Simulation summary

According to DFT-HSE06, $\mathrm{Sn_{Si}}$-$\mathrm{Au_{Si}}$ in diamond cubic Si (net charge +1, S = 1 spin state, roughly trigonal (C_3v)) (remark: the ground state is unsure) has a net spin on all the Au atoms of 0.32 electrons, a net spin on all the Si atoms of 1.67 electrons and a net spin on all the Sn atoms of 0.01 electrons.

At the DD-PBE0 on HSE06 geometries level, $\mathrm{Si_{Ga}}$-$\mathrm{Li_{Ga}}$ in wurtzite GaN (No. 186) (charge 0, spin 1/2, about Cs symmetry, nucleus: Ga with 4 N at 1.95 Å, 4.37 Å from the atom with the most spin, mean of 2 alike) shows a quadrupole coupling eQVzz/h of ⁶⁹Ga of 2.03 MHz and a net spin on the atom (in its Voronoi cell) of 0.001 electrons.

According to r²SCAN+rVV10, InMe3 adsorbed on Ge(111), with one Cl on each top Ge atom (associative (non-dissociative) adsorption at 0.80 nm⁻²) (remark: not checked against measurements) has an adsorption energy (negative if bound) of -0.45 eV.

According to PBEsol ΔSCF on r²SCAN+rVV10 geometries, a C atom (in C4H10AlO; bonded to 3 H and Al) of the adsorbed product of the step O-H* + AlMe2(OiPr) → O-AlMe(OiPr)* + CH4 on OH-terminated amorphous SiO$_2$ (4.1 OH nm⁻²) (surface coverage 0.69 nm⁻²) (remark: not checked against measurements; one small patch, and a learned potential made the glass; the surface is metastable, as it has a lower form; the product may have lower forms) has a core-level C 1s binding-energy shift (relative to C bonded to 3 H and Al in gaseous AlMe2(OiPr)) of -0.47 eV.